DFT results

Calculations on the neutral tin vacancy in SnSi2N4 (space group Cc, No. 9) (28-atom supercell, referenced to the pure elements) with HSE (remark: doubtful: it includes the strain energy of another functional's geometry) yield a defect formation energy of 7.39 eV.
With PET-OMAD-S (machine-learned potential), we obtain for the neutral copper vacancy in Ba2Sr2Cu (space group P4/mmm, No. 123) (30-atom supercell, referenced to the pure elements) a defect formation energy of -0.18 eV.
With PET-MAD-S 1.6 (machine-learned potential), we obtain for neutral lanthanum on the palladium site in La2Pd2In (space group P4/mbm, No. 127) (30-atom supercell, referenced to the pure elements) a defect formation energy of 2.43 eV.
Calculations on a neutral Nb interstitial in K2NbCl6 (space group P-3m1) (27-atom cell, from the pure elements) with optB88-vdW (remark: doubtful: it includes the strain energy of another functional's geometry) yield a defect formation energy of 0.43 eV.
Calculations on a neutral Al vacancy (6-fold site) in La3Ag2Al7 (space group R-3m) (48-atom cell, from the pure elements) with HSE (remark: doubtful: it includes the strain energy of another functional's geometry) yield a defect formation energy of 2.32 eV.
With GGA-PBEsol, we obtain for the neutral phosphorus vacancy in Ca2MgPAs (space group Cmc21, No. 36) (30-atom supercell, referenced to the pure elements) a defect formation energy of 3.46 eV.
With r²SCAN+SOC, we obtain for the neutral nitrogen vacancy (site 4 of 5) in Ga3Al3N5P (space group Cm, No. 8) (36-atom supercell, referenced to the pure elements) a defect formation energy of 4.91 eV.
Calculations on neutral aluminum on the silicon site in La3PdAl3Si2 (space group P31m, No. 157) (27-atom supercell, referenced to the pure elements) with OFR2 (remark: doubtful: it includes the strain energy of another functional's geometry) yield a defect formation energy of 0.57 eV.
Calculations on the neutral antimony vacancy in Sc4GaC2Sb (space group P-6m2, No. 187) (32-atom supercell, referenced to the pure elements) with PET-OMAD-S (machine-learned potential) yield a defect formation energy of 1.67 eV.
Calculations on the neutral silicon vacancy (9-fold site) in HfRh6Si4 (space group P-6m2, No. 187) (33-atom supercell, referenced to the pure elements) with TM (remark: doubtful: it includes the strain energy of another functional's geometry) yield a defect formation energy of 4.29 eV.
With r²SCAN+SOC, we obtain for neutral molybdenum on the titanium site (site 4 of 4) in Ti5Mo3 (space group Pmm2, No. 25) (Mo-rich environment, 32 atoms per supercell) (remark: doubtful: it includes the strain energy of another functional's geometry) a defect formation energy of -0.16 eV.
Calculations on the neutral tellurium self-interstitial in Hg2Zn5Te7 (space group R3m, No. 160) (42-atom supercell, referenced to the pure elements) with r²SCAN+D3(BJ)-ATM (remark: doubtful: it includes the strain energy of another functional's geometry) yield a defect formation energy of 2.01 eV.
With rev-vdW-DF2, we obtain for the neutral silicon vacancy in BaCuSi (space group P213, No. 198) (24-atom supercell, referenced to the pure elements) (remark: doubtful: it includes the strain energy of another functional's geometry) a defect formation energy of 1.32 eV.
Calculations on neutral phosphorus on the aluminum site (site 1 of 2) in GaAlP2 (space group Pmm2, No. 25) (48-atom supercell, referenced to the pure elements) with r²SCAN+rVV10 yield a defect formation energy of 3.46 eV.
With GGA-PBEsol, we obtain for a neutral Al-on-In antisite in InAlNSb (space group P3m1) (36-atom cell, from the pure elements) a defect formation energy of -1.09 eV.
Calculations on a neutral hydrogen interstitial defect in AgAl7 (space group R-3m, No. 166) (Ag-rich environment, 32 atoms per supercell) with HSE (remark: doubtful: it includes the strain energy of another functional's geometry) yield a defect formation energy of 0.84 eV.
Calculations on the neutral nickel vacancy (11-fold site) in Ni8InSn2 (space group Immm, No. 71) (33-atom supercell, referenced to the pure elements) with r²SCAN-L (remark: doubtful: it includes the strain energy of another functional's geometry) yield a defect formation energy of 0.68 eV.
With OFR2, we obtain for a neutral He interstitial in Ba2Pt4Ga3Sn (space group P-4m2) (30-atom cell, from the pure elements) (remark: doubtful: it includes the strain energy of another functional's geometry) a defect formation energy of 1.34 eV.
Calculations on a neutral V vacancy in TaV2Fe3 (space group P4/mmm) (24-atom cell, from the pure elements) with HSE (remark: doubtful: it includes the strain energy of another functional's geometry) yield a defect formation energy of 3.75 eV.
With r²SCAN, we obtain for the neutral barium self-interstitial in Ba4ZnAl (space group P4/mmm, No. 123) (24-atom supercell, referenced to the pure elements) (remark: doubtful: a label or description may not fit the structure that was computed) a defect formation energy of 1.14 eV.
With r²SCAN, we obtain for the neutral germanium vacancy (site 5 of 12) in SnGe12Si3 (space group P3m1, No. 156) (64-atom supercell, referenced to the pure elements) (remark: doubtful) a defect formation energy of 2.54 eV.
With PET-OMAD-S (machine-learned potential), we obtain for neutral gallium on the platinum site in Zr4PtGa3 (space group Pmm2, No. 25) (32-atom supercell, referenced to the pure elements) a defect formation energy of 0.63 eV.
Calculations on the neutral selenium vacancy (site 8 of 8) in Pb4Cd3SnSe8 (space group Pm, No. 6) (32-atom supercell, referenced to the pure elements) with HSE (remark: doubtful: it includes the strain energy of another functional's geometry) yield a defect formation energy of 2.10 eV.
With r²SCAN+D3(BJ)-ATM, we obtain for the neutral zinc vacancy (site 2 of 4) in Mg3Zn8Sn (space group P3m1, No. 156) (36-atom supercell, referenced to the pure elements) a defect formation energy of 0.29 eV.